formula, space group, functional, result
Al₄BaSe₇, "Pmn2₁, no. 31", r2SCAN+rVV10, me*[100] 0.20 mₑ; electron effective mass along the c axis 0.86 mₑ; electron effective mass along the b axis 1.5 mₑ
PdSi₃Y, "I4mm, no. 107", r2SCAN meta-GGA, 450 nm reflectance 58 %; 550 nm reflectance 56 %; 633 nm reflectance 56 %; 650 nm reflectance 57 %
F₁₆H₄MnSb₂, "P-1, no. 2", r2SCAN+U+rVV10, average volume per atom 12 A^3/atom
Ce₂GeN₅Nb, "Cmc2₁, no. 36", HSE06 hybrid DFT, theoretical energy band gap 0.0 eV
Ag₃Br₄H, "P2₁, no. 4", r2SCAN+rVV10, convex hull distance ΔE_hull 58 meV atom⁻¹; atomisation energy per atom 2.56 eV atom⁻¹; mass per unit volume 5.52 g/cm3
F₂I₂O₆S₂, "P2₁2₁2₁, no. 19", r2SCAN+rVV10 shifted to the HSE06 gap, n∞ 1.87; optical dielectric constant 3.48; RI at 589 nm 1.94; zero-frequency electronic birefringence Δn(0) 0.122; birefringence value (Δn) at λ = 589 nm 0.144; Abbe number (νd) 16
YPd4P2, Cmmm, r2SCAN meta-GGA, imaginary part of the interband dielectric function at 3 eV 11; imaginary part of the interband dielectric function at 5 eV 5.2
Cs4GeS4, P42/nmc, r2SCAN+rVV10, dNN(Ge–S) 2.23 Å; dNN(Cs–S) 3.49 Å
Se₃TiZr, "C2/m, no. 12", r2SCAN meta-GGA, average Zr Bader charge 1.91 e; average Ti Bader charge 1.54 e; average Se Bader charge -1.15 e
Cl₆CuMnNa, "P312, no. 149", r2SCAN+U, on-site magnetic moment m_Cu -0.76 μ_B; on-site magnetic moment m_Mn 4.33 μ_B; on-site magnetic moment m_Cl -0.12 μ_B
BaCl₆PbSn, "P4₂nm, no. 102", r2SCAN+rVV10, centre of gravity of the occupied Sn 5s states with respect to the top of the valence band -4.55 eV; number of 5p electrons per tin atom in filled states 1.3; number of 3p electrons per chlorine atom in filled states 5.6; centre of gravity of the occupied Cl 3p states with respect to the top of the valence band -2.56 eV
TiV2S4, C2/m, r2SCAN meta-GGA, logarithmic volume derivative of the magnetic moment 0.80; K 84.4 GPa
Rb2MnSbF6, I4/mmm, HSE06 hybrid DFT, theoretical energy band gap 2.2 eV
LuNO₄, "Aem2, no. 39", HSE06 hybrid DFT, theoretical energy band gap 4.5 eV
GaGeO3, P-31m, r2SCAN meta-GGA, B0 137 GPa
BiNTi₂, "P6₃/mmc, no. 194", r2SCAN meta-GGA, dNN(Ti–N) 2.13 Å; dNN(Ti–Bi) 2.99 Å